Formula  Symmetry  System  Method  Remark  Lowest optical phonon at the zone centre (negative if imaginary) [cm⁻¹]
LiCuSe  P-6m2, #187  -  vdW-DF  -  50.89
CaLaNi₂Si₄  Amm2, #38  P = 6 GPa  HSE06  -  121.2
Fe₂Pd₃Au  P4/mmm, #123  -  r2SCAN  -  61.46
CdI2-type SiS₂  -  (0001) biaxial strain, ε∥ = +3%, ε⊥ = 0  LDA  -  230.8
In₄GaP₄Sb  Imm2, #44  P = 1.5 GPa  HSE06  -  38.82
ScPdCoGa  F-43m  -  PBEsol  not the ground state  149.0
Cd5S4Se  R3m  at 6 GPa  HSE06  -  21.27
SrCaTi₂SnO₈  Cm, #8  -  rigid-ion Morse (force field)  -  85.16
Cu₃Sn  P6₃/mmc, #194  +1% (0001) biaxial strain  PBEsol  -  81.00
LaFClI  R3m, #160  -0.75% (0001) biaxial strain  PET-MAD-S 1.6+D3(BJ) (machine-learned potential)  -  77.91
BaAs₂P  C2/m, #12  -  LDA  -  54.90
omega-phase Ti  -  ε_[1-100] = +1.2%, uniaxial  PET-MAD-S 1.6 (machine-learned potential)  -  147.6